Simulation summary

Calculations on an antipolar Pbca Hf0.5Zr0.5O2 (201) slab in vacuum (8 cation layers) (indexed on a 10.0 × 5.2 × 5.1 Å cell, Hf and Zr in alternate planes, with 6 H2O taken up on each face per 75 Å² cell) with r2SCAN+rVV10 (remark: this method missed its lab check) yield a surface energy per unit area (mean of both faces, relative to the crystal and free H2O at 0 K) of -0.06 J m⁻² and a ΔE_ads per H2O vs. the bare slab (exothermic if negative) of -1.503 eV.
With LDA on r2SCAN+rVV10 geometries, we obtain for a t-HfO2 (100) slab in vacuum (P42/nmc, 8 cation layers) (indexed on a 3.6 × 3.6 × 5.2 Å cell, with 1 × (O replaced by NH) on each face per 37 Å² cell) (remark: not checked against measurements; it may have no barrier to the lower form; only metastable) a surface energy per unit area (mean of both faces, relative to the crystal and free NH3 and H2O at 0 K) of 2.19 J m⁻².